Within LAK on r2SCAN geometries, InP (F-43m) with Cd replacing 3.12% of the In atoms (6.1×10²⁰ cm⁻³) (regular array of uncharged dopant atoms, r2SCAN+rVV10-optimized cell of the undoped host, spin-orbit effects omitted) (remark: not checked against measurements) is found to have a doped-to-undoped band velocity ratio at the Fermi surface, corrected for supercell band folding of 0.98, a Bloch spectral weight of the unfolded band at the Fermi level EF of 91 %, a projection of the band onto Cd atoms at the Fermi surface of 3.1 % and a pre-doping band weight on the replaced atom at EF of 0.8 %.

gaseous InH2(OH) (name: dihydrido(hydroxo)indium) was studied in ωB97X-D3(BJ), where its Hirshfeld charge q(In) equals 0.57 e, its lowest Hirshfeld charge q(H) of any H atom bonded only to the central In equals -0.13 e, its maximum Hirshfeld charge among terminal H ligands on the In center equals -0.12 e and its Hirshfeld partial charge of the OH fragment equals -0.31 e.

the formation of the NH3⁺/W(CO)4⁻ ion pair in electron collisions with free W(CO)4(NH3) molecules was studied in ωB97M-V//ωB97X-D3(BJ) (remark: not checked against measurements), where its thermodynamic threshold (T = 0 K) equals 9.78 eV.

Within B2GP-PLYP-D3(BJ)//ωB97X-D3(BJ), gaseous RhCp(PF3) (name: (cyclopentadienyl)(trifluorophosphine)rhodium) (remark: a ground state's spin is unsure) is found to have an electronic energy of the triplet state with respect to the singlet state of 0.24 eV.

Within r2SCAN+rVV10, a Ta atom (bonded to 5 O) of gaseous pentaethoxotantalum (Ta(OEt)5) (isolated, in vacuum) is found to have a shortest Ta–O bond of 1.90 Å and a maximum Ta–O bond length of 1.92 Å.

Within rev-vdW-DF2, As in place of one Si atom in the top plane of the Si/Ti-terminated TiSi(210) surface (axes b < c < a) is found to have a z(As) − z(top atoms of clean surface) of 0.09 Å, an As offset from the lattice site of 0.10 Å, a shortest d(As–Si) of 2.50 Å, a shortest d(As–Ti) of 2.56 Å, a Bader effective charge of As of -1.21 e and a maximum host-atom displacement Δr_max of 0.06 Å.

Within DD-r2SCAN, Hf_In–O_i in InGaZnO4 (IGZO) (space group P2/m) (chemically ordered cations, lowest-energy relaxed structure in each charge state) (remark: not checked against measurements) is found to have an Ω_rel for q = -1 with EF at the valence-band maximum of 3.2 Å3, a relaxation volume in charge state -1 with the Fermi level at the conduction band minimum of -0.5 Å3, a linear strain dependence of the formation energy under in-plane biaxial tension on (001), defect charge -1, Fermi level pinned at the valence band edge of -180 meV/% and a formation energy strain slope, uniaxial tension ∥ [100], q = -1, EF − E_VBM = 0 of -13 meV/%.

A vacancy of As next to a vacancy of Ga in zinc-blende GaAs (space group F-43m) (charge -2, atom: Ga with 3 As at 2.51 to 2.63 Å and 1 Ga at 2.92 Å, 2.0 Å from the defect) was studied in PBEsol ΔSCF on r2SCAN geometries (remark: such values missed their lab check, which had only other elements; one k-point can split like atoms by about 0.3 eV), where its Ga 2p XPS chemical shift relative to the defect-free host equals -0.55 eV.

Within rev-vdW-DF2//r2SCAN+rVV10, AlCl3 adsorbed on a full inhibitor layer of (dimethylamino)trimethylsilane (bound by SiMe3(NMe2) → SiC5H14N* + ½ H2; 2.0 per nm²), less one molecule per cell, on bare W(110) (1.48 nm² cell) (remark: not checked against measurements) is found to have an adsorption energy of the intact molecule, negative when bound of -2.86 eV.

Within HSE06 + Boltzmann transport with a constant relaxation time, L21 ScCu2Ga (r²SCAN geometry) (remark: the same calculation in r2SCAN missed its lab check on Hall coefficients for a constant mean free path) is found to have an ordinary RH (295 K, B → 0) of -0.087 ×10⁻¹⁰ m³/C.

Within DFT-r2SCAN, an In atom (with a share of the trapped electrons; neighbours O at 2.16, 2.22 and 2.26 Å; H at 2.28 Å; nearest metal In at 2.80 Å; 1.71 Å from the defect) at an O vacancy holding one H (charge -1; as H on metal; the missing O was bonded to 2 In and 1 Zn; nearest metals In at 1.7 Å, In at 2.1 Å, Zn at 2.1 Å, In at 3.4 Å and In at 3.5 Å) in amorphous 4:2:3 indium-gallium-zinc oxide (remark: such values missed their lab check, which had only other elements; a learned potential made the glass; metals trap two of the electrons, and in HSE06 such forms are almost never as stable as charge +1) is found to have a ¹¹⁵In NMR quadrupolar coupling parameter C_Q of -361 MHz and a η (EFG) of 0.21.

Randomly placed interstitial H atoms in RhAl (space group Pm-3m) (11.8 per 100 lattice sites) was studied in r2SCAN on PBEsol geometries, where its electronic density of states at the Fermi energy, N(EF) equals 0.34 states/(eV atom).

Mn on Ni's site at the antiphase boundary on (112) in NiAl (nickel monoaluminide) (space group Pm-3m) (one half-crystal displaced by 1/2[11-1] relative to the other) was studied in DFT-r2SCAN (remark: not checked against measurements), where its segregation energy at the site closest to the fault plane (negative = bound) equals -0.628 eV.

Ga on In's site in bixbyite In2O3 (space group Ia-3) (charge 0, on the In site with 6 O at 2.18 Å, atom: O with 1 Ga at 2.05 Å and 3 In at 2.15 to 2.23 Å, 2.0 Å from the defect) was studied in PBEsol ΔSCF on r2SCAN geometries (remark: such values missed their lab check), where its O 1s XPS chemical shift relative to the defect-free host equals -0.05 eV.

Within HSE06 on r2SCAN+rVV10 geometries, B1-phase AlN with Y occupying 16.7% of cation sites (σ = 0, single SQS configuration, Al40Y8N48) (remark: not checked against measurements) is found to have a VBM relative to wurtzite, aligned at the anions of 0.94 eV and a conduction band edge position relative to the wurtzite conduction band edge, aligned at the anions of -0.42 eV.

Within r2SCAN+rVV10, a Cl atom (in Cl3Hf; bonded to Hf) of the adsorbed product of the step HfCl4 → HfCl3* + Cl* on bare alpha-Al2O3 (0001) (0.73 nm⁻² coverage) (remark: the product may have lower forms) is found to have a chlorine–hafnium bond length of 2.32 Å and a Δz above the uppermost heavy atom of the adsorbate-free surface of 3.2 Å.